When an O atom (neighbours Ga at 1.88 Å (which has 4 O), Ga at 1.91 Å (4 O), Zn at 1.91 Å (3 O); 2.35 Å from the defect) at an O vacancy (charge +2; the missing O was bonded to 1 Ga and 3 Zn; nearest metals Ga at 2.1 Å, Zn at 2.2 Å, Zn at 2.3 Å, Zn at 2.4 Å and Zn at 3.7 Å) in amorphous Ga-Zn mixed oxide with a molar Ga-to-Zn ratio of 1:1 is calculated with r2SCAN with a full core hole (remark: such values missed their lab check; a learned potential made the glass), the O K-edge NEXAFS onset shift referenced to the same atom without the defect is 0.17 eV and the O K-edge absorption centroid shift relative to the same atom without the defect is 0.11 eV.
When an O atom (neighbours Ga at 1.84 Å (which has 4 O), Ga at 1.88 Å (4 O), Ga at 1.98 Å (5 O), In at 2.53 Å (6 O); 2.4 Å from the defect) at an O vacancy (charge +2; the missing O was bonded to 1 In, 2 Ga and 1 Zn; nearest metals In at 2.1 Å, Zn at 2.3 Å, Ga at 2.4 Å, Ga at 2.4 Å and In at 2.8 Å) in amorphous In-Ga-Zn oxide (In:Ga:Zn = 1:3:2) is calculated with r2SCAN with half a core hole (remark: such values missed their lab check; a learned potential made the glass), the O K-edge NEXAFS onset shift referenced to the same atom without the defect is 0.53 eV and the O K-edge absorption centroid shift relative to the same atom without the defect is -0.44 eV.
When an O atom (of a hydroxyl; neighbours In at 2.13 Å (which has 5 O), Zn at 2.25 Å (4 O), In at 2.28 Å (6 O); H at 1.018 Å; 1.02 Å from the defect) at interstitial H (charge +1; as a hydroxyl; nearest metals In at 2.5 Å, In at 2.6 Å, Zn at 2.7 Å, In at 2.8 Å and Zn at 2.9 Å) in amorphous In-Zn oxide (In:Zn = 2:1) is calculated with LAK with a full core hole on r2SCAN geometries (remark: such values missed their lab check; a learned potential made the glass), the O K-edge NEXAFS onset shift referenced to the same atom without the defect is 1.97 eV and the O K-edge absorption centroid shift relative to the same atom without the defect is 1.26 eV.
We ran r2SCAN with half a core hole on an O atom (neighbours Ga at 1.86 Å (which has 4 O), Zn at 2.10 Å (4 O), Zn at 2.19 Å (4 O), In at 2.19 Å (5 O); 2.37 Å from the defect) at an O vacancy (charge 0; the missing O was bonded to 2 In, 1 Ga and 1 Zn; nearest metals In at 1.9 Å, In at 2.2 Å, Ga at 2.4 Å, Zn at 3.0 Å and Zn at 3.4 Å) in amorphous In-Ga-Zn oxide (In:Ga:Zn = 2:1:3) (remark: such values missed their lab check; a learned potential made the glass; includes a lasting rearrangement of the glass) and found that its O K-edge NEXAFS onset shift referenced to the same atom without the defect is -0.74 eV and its O K-edge absorption centroid shift relative to the same atom without the defect is -0.46 eV.
When an O atom (neighbours Ga at 1.90 Å (which has 4 O), Ga at 1.90 Å (4 O), Ga at 1.95 Å (4 O); 2.37 Å from the defect) at an O vacancy (charge +2; the missing O was bonded to 2 Ga and 2 Zn; nearest metals Ga at 2.2 Å, Zn at 2.4 Å, Ga at 2.4 Å, Zn at 2.7 Å and Zn at 2.8 Å) in amorphous Ga-Zn oxide (Ga:Zn = 2:1) is calculated with r2SCAN with a full core hole (remark: such values missed their lab check; a learned potential made the glass), the O K-edge NEXAFS onset shift referenced to the same atom without the defect is 0.01 eV and the O K-edge absorption centroid shift relative to the same atom without the defect is 0.02 eV.
When an O atom (neighbours Ga at 1.81 Å (which has 4 O), Zn at 1.91 Å (4 O), Zn at 1.93 Å (4 O); 3.76 Å from the defect) at an O vacancy (charge 0; the missing O was bonded to 2 Ga and 1 Zn; nearest metals Ga at 1.6 Å, Ga at 1.6 Å, Zn at 2.9 Å, Zn at 3.4 Å and Zn at 3.4 Å) in amorphous Ga-Zn mixed oxide with a molar Ga-to-Zn ratio of 1:2 is calculated with LAK with a full core hole on r2SCAN geometries (remark: such values missed their lab check; a learned potential made the glass; includes a lasting rearrangement of the glass), the O K-edge NEXAFS onset shift referenced to the same atom without the defect is -0.25 eV and the O K-edge absorption centroid shift relative to the same atom without the defect is 0.41 eV.
We ran r2SCAN with a full core hole on an O atom (neighbours Ga at 1.84 Å (which has 4 O), In at 2.19 Å (5 O), In at 2.44 Å (5 O), In at 2.44 Å (6 O); 2.33 Å from the defect) at an O vacancy (charge 0; the missing O was bonded to 2 In and 2 Ga; nearest metals Ga at 1.6 Å, In at 2.1 Å, Ga at 2.2 Å, In at 2.4 Å and Ga at 3.4 Å) in amorphous In-Ga mixed oxide with a molar In-to-Ga ratio of 2:1 (remark: such values missed their lab check; a learned potential made the glass; the structure isn't a minimum in HSE06) and found that its O K-edge NEXAFS onset shift referenced to the same atom without the defect is -0.29 eV and its O K-edge absorption centroid shift relative to the same atom without the defect is -0.18 eV.
When an O atom (neighbours Ga at 1.84 Å (which has 4 O), Ga at 1.88 Å (4 O), Ga at 1.97 Å (3 O); 3.52 Å from the defect) at an O vacancy (charge 0; the missing O was bonded to 1 Ga and 3 Zn; nearest metals Ga at 1.6 Å, Zn at 1.7 Å, Zn at 2.6 Å, Zn at 2.8 Å and Ga at 3.2 Å) in amorphous Ga-Zn mixed oxide with a molar Ga-to-Zn ratio of 1:5 is calculated with r2SCAN with half a core hole (remark: such values missed their lab check; a learned potential made the glass), the O K-edge NEXAFS onset shift referenced to the same atom without the defect is -0.21 eV and the O K-edge absorption centroid shift relative to the same atom without the defect is -0.04 eV.
When an O atom (neighbours Ga at 1.81 Å (which has 4 O), In at 2.06 Å (5 O), In at 2.11 Å (6 O); 2.13 Å from the defect) at an O vacancy (charge +2; the missing O was bonded to 1 In, 1 Ga and 1 Zn; nearest metals Ga at 2.4 Å, In at 2.5 Å, Zn at 2.6 Å, Ga at 2.8 Å and Zn at 3.3 Å) in InGaZnO4 in a low-density amorphous state at 5.24 g/cm³ is calculated with LAK with a full core hole on r2SCAN geometries (remark: such values missed their lab check; a learned potential made the glass), the O K-edge NEXAFS onset shift referenced to the same atom without the defect is 0.71 eV and the O K-edge absorption centroid shift relative to the same atom without the defect is -0.05 eV.
We ran r2SCAN with a full core hole on an O atom (neighbours Zn at 1.89 Å (which has 4 O), Zn at 1.90 Å (4 O), In at 2.19 Å (5 O); 3.12 Å from the defect) at an O vacancy (charge 0; the missing O was bonded to 2 In and 2 Zn; nearest metals Zn at 1.5 Å, Zn at 1.6 Å, In at 2.3 Å, In at 2.6 Å and Zn at 2.9 Å) in amorphous In-Zn mixed oxide with a molar In-to-Zn ratio of 1:2 (remark: such values missed their lab check; a learned potential made the glass) and found that its O K-edge NEXAFS onset shift referenced to the same atom without the defect is -0.35 eV and its O K-edge absorption centroid shift relative to the same atom without the defect is 0.09 eV.
We ran LAK with a full core hole on r2SCAN geometries on an O atom (neighbours Ga at 1.79 Å (which has 4 O), In at 2.09 Å (6 O); 3.47 Å from the defect) at an O vacancy (charge +2; the missing O was bonded to 1 In, 1 Ga and 1 Zn; nearest metals In at 2.8 Å, Zn at 2.9 Å, Ga at 3.1 Å, In at 3.3 Å and Ga at 3.5 Å) in amorphous phase of In-Ga-Zn-O with 2:3:1 cation stoichiometry (remark: such values missed their lab check; a learned potential made the glass; includes a lasting rearrangement of the glass) and found that its O K-edge NEXAFS onset shift referenced to the same atom without the defect is -0.11 eV and its O K-edge absorption centroid shift relative to the same atom without the defect is 0.23 eV.